Calculated properties

[r²SCAN] CaGd2Ni2Sn7 [Cmmm]: bulk modulus = 71 GPa
[r²SCAN] ZrTaAs [I4/mmm]: calculated band gap = 0.00 eV
[the study of doping limits (r2SCAN, against HSE06's band edges)] CdIn2SiAs4 [I-42m]: n-type doping limit below the conduction-band bottom = -0.103 eV, p-type doping limit above the valence-band top = 0.24 eV
[r²SCAN] Ta8Os [I4/mmm]: density = 17.29 g/cm³, energy above competing phases = 12 meV/atom, cohesive energy = 8.13 eV/atom, states at Fermi level = 0.88 per eV per atom
[HSE06, with the vacuum from r2SCAN+rVV10] Sn4(CO3)Br6·H2O [P21/m], (010) facet: electron affinity by HSE06 at the most stable face = 3.36 eV
[HSE] Bi2P4O13 [C2/c]: calculated band gap = 6.33 eV
[the study of doping limits (r2SCAN, against HSE06's band edges)] stannite Cu2ZnSiTe4 [I-42m]: n-type doping limit below the conduction-band bottom = 0.67 eV, p-type doping limit above the valence-band top = -0.11 eV
[the study of adsorption in HSE06 (starting from r2SCAN's structures)] InTaO4 [C2/m], (001) facet: adsorption energy of OH by HSE06 = 2.25 eV
[HSE06 with spin-orbit coupling] CaPbTe2 [P4/mmm]: excess of the least direct gap over the band gap by HSE06 with spin-orbit coupling = 0.00 eV, narrowing of HSE06's band gap by spin-orbit coupling = 1.04 eV
[RPBE] SrZnAl [C2/m], (001) surface (remark: on (001), next to Al and Sr): energy of N2's fragments side by side in RPBE = -1.62 eV
[HSE06+D3] Li2PbGeO4 [I-42m]: calculated least direct gap = 4.38 eV, calculated band gap with spin-orbit coupling = 3.24 eV, density = 6.37 g/cm³, energy above competing phases = 58 meV/atom
[r2SCAN+rVV10] In2Se3 [P1], no spin: formation energy = -0.67 eV per atom; vs measured: In2Se3 (phase not stated): formation enthalpy -82 kcal/mol (298 K)
[r²SCAN] ScTiAs [I4/mmm]: mean surface energy of the equilibrium shape = 1.43 J/m², share of the equilibrium shape on its main form of face = 42 %, flatness of the equilibrium shape = 1.202, elongation of the equilibrium shape = 1, sphericity of the equilibrium shape = 0.92, formation energy of a 5 nm particle = -0.902 eV per atom
[r²SCAN] Tm2GeO5 [Pnma] (remark: 4f moments left out): magnetic moment = 0.00 μB per atom
[r2SCAN+rVV10] Ga2SiTe [I-42d], neutral Ga vacancy, Ga-rich: formation energy = 2.35 eV
[r2SCAN, harmonic] tetragonal tungsten bronze Ba3Nb5O15: lowest optical phonon at Γ (negative if imaginary) by r2SCAN = -62 cm⁻¹, highest phonon at Γ without the LO shift by r2SCAN = 810 cm⁻¹, lowest phonon among the waves that double the cell (negative if imaginary) by r2SCAN = -62 cm⁻¹, most imaginary phonon (negative, or 0 if there is none) by r2SCAN = -62 cm⁻¹, top of the phonon spectrum by r2SCAN = 865 cm⁻¹
[r²SCAN] Ni2Be [I4/mmm] (remark: the magnetic order is undecided): magnetic moment = 0.00 μB per atom
[r²SCAN] Mg3RhIn [Cmcm], (112) facet: work function = 3.68 eV
[r²SCAN] Fe6Ga [R-3m], (0001) facet: surface energy = 2.24 J/m²
[r2SCAN+U] GeMoO4 [C2/m]: bulk modulus = 238 GPa
[HSE] La2SnO5 [Pnma]: calculated least direct gap = 4.43 eV
[r2SCAN+rVV10] Ag2Al2Te3Se [C2]: magnetic moment = 0.00 μB per atom
[r²SCAN] Ir2MnSi [I4/mmm]: spin polarisation of the current, negative for the minority spin = 0.00 %, lowest plasma frequency of any direction = 2.98 eV, highest plasma frequency of any direction = 4.20 eV, resistivity times mean free path = 21.1 10⁻¹⁶ Ω m², resistivity times mean free path, along the best axis = 15.0 10⁻¹⁶ Ω m², resistivity times mean free path, along the worst axis = 26.4 10⁻¹⁶ Ω m²
[r²SCAN] NaCdGeAs2 [P-1]: formation energy = -0.31 eV per atom